1. HfPtCu$_{2}$ (P4/mmm): HSE06 density of states within about 0.2 eV of the Fermi energy 0.730 states/eV per atom
2. BaBi$_{2}$ZrO$_{6}$ (R-3), at 1.5 GPa: r²SCAN V/N 17.2 Å³/atom
3. ordered Cd$_{0.75}$Hg$_{0.25}$S$_{0.75}$Se$_{0.25}$ (P3m1): MVS conduction-band effective mass 0.17 m_0
4. CsC2O2 (C2/m), +2.4% uniaxial strain along [010], other dimensions held: GGA-PBEsol frequency of the lowest Γ-point optical mode (negative values denote imaginary frequencies) 48.23 cm^-1, mean electronic dielectric constant ε$_{∞}$ 2.729, directionally averaged long-wavelength refractive index 1.652